Calculated properties

| crystal | case | theory | remark | log₁₀(D / cm² s⁻¹) in charge state +2 at 100 °C | log₁₀(D / cm² s⁻¹) in charge state +2 at 200 °C | log₁₀(D / cm² s⁻¹) in charge state +2 at 300 °C | log₁₀(D / cm² s⁻¹) in charge state +2 at 400 °C |
|---|---|---|---|---|---|---|---|
| amorphous InGaZnO₄ with an O vacancy, quenched at a rate of 3 K/ps | 168-atom supercell, sample 7 | HSE06 (relaxed in HSE06) + transition-state theory with r²SCAN prefactors | a learned potential made the glass; not checked against measurements | -20.5 | -16.7 | -14.2 | -12.5 |